[r2SCAN] Si diffusion along the Σ5 twist grain boundary on the (001) plane of fcc Rh (remark: this method missed its lab check): vacancy-mediated migration barrier of substitutional Si on Rh sites along [310], as an Si–vacancy pair = 0.65 eV, vacancy-mediated migration barrier of substitutional Si on Rh sites along [-130], as an Si–vacancy pair = 0.64 eV, E_m^[310] (Si interstitial/interstitialcy) = 1.54 eV, E_m^[-130] (Si interstitial/interstitialcy) = 1.58 eV